Calculated properties

DFT (r2SCAN) gives the (101) surface of GdRu2Ge2 in I4/mmm (ending in Ge over Ru) a direction-averaged surface stress (tensile positive) of 1.7 N/m.
r2SCAN with HSE06 band edges predicts that Ba on Rb's site in RbNa2TmF6 in R3 (remark: further charges may be stable) has a no. of unpaired electrons for defect charge +1 of 0.00 and a no. of unpaired electrons for defect charge 0 of 1.